CdF2(111), reaction Cd* + F* + SiH4(g) → CdH* + SiH3F(g) at a top Cd atom (originally bonded to 7 F), 1.50 nm² cell; HSE06-D3(BJ)//r2SCAN+rVV10 (remark: not checked against measurements; a state may be metastable); ΔE$_{uptake}$ of the ligand 0.22 eV
fluorinated m-HfO$_2$($\bar{1}$11), F areal density 18.3 × 10¹⁴ cm⁻², reaction Hf* + F* + HCl(g) → HfCl* + HF(g) at a top Hf atom (originally bonded to 6 F; already out on the surface, 6.3 Å from its lattice site), in a rebuilt form of the surface, 1.31 nm² cell; r2SCAN+rVV10 (remark: not checked against measurements; the surface has many rebuilt forms, and lower ones may exist; the surface is metastable, as it has a lower form); ΔE$_{uptake}$ of the ligand 0.22 eV